First-principles data

β-BiAsO4, (001) plane strained biaxially by +1%
functional: GGA-PBE
computed band gap: 2.69 eV

C1 Cl4 O1 Sc4, sheet
functional: r²SCAN
computed band gap: 0.00 eV

C1 Ge2 Si3 (P3m1), under biaxial strain of -4.5% in the (0001) plane, other dimensions fixed
functional: GFN1-xTB (tight binding)
computed band gap: 0.00 eV

MoSeTe (Pm), +1.6% biaxial strain in the (001) plane
functional: vdW-DF-C09
computed band gap: 0.47 eV

Cd1 O8 Sc4 Zn1 (F-43m)
functional: HSE06
computed band gap: 4.75 eV

TaSnS4 (P2/m), on the lattice of TaPtS4
functional: r2SCAN+rVV10
computed band gap: 0.00 eV

rock-salt PbSe (Fm-3m), +0.8% uniaxial strain parallel to [110]
functional: LDA
computed band gap: 0.00 eV
measured: unstrained PbSe (Fm-3m): band gap = 0.27 eV (approximate)

Ga3AlP4 (Amm2), -1.5% biaxial strain in the (001) plane
functional: GW (G0W0@PBE)
computed band gap: 2.03 eV